Computed values

rhombohedral GeTe in No. 160, polar rhombohedral structure, in uniaxial strain normal to (11-20), lateral lattice held by r²SCAN (remark: past the first instability in r2SCAN) → minimum eigenvalue of the acoustic tensor at 6% tensile strain -8.8 GPa, minimum eigenvalue of the acoustic tensor at 12% tensile strain -80.0 GPa, minimum eigenvalue of the acoustic tensor at 21% tensile strain -84.3 GPa
cubic PtAl$_2$ intermetallic in No. 225, fluorite structure, (111)[11-2] shear, other stress components relaxed by r²SCAN → stiffness of the softest long-wavelength acoustic mode at a shear strain of 14% 4.0 GPa
cubic molybdenum silicide Mo$_3$Si in No. 223, Cr$_3$Si-type, (011)[100] shear, other stress components relaxed by r²SCAN (remark: past the first instability in r2SCAN) → stiffness of the softest long-wavelength acoustic mode at a shear strain of 28% 7.3 GPa
ZrN in Fm-3m, in tension along [110], other stresses relaxed by r²SCAN (remark: past the first instability in r2SCAN) → minimum eigenvalue of the acoustic tensor at 22.5% tensile strain 8.8 GPa, minimum eigenvalue of the acoustic tensor at 25% tensile strain 1.6 GPa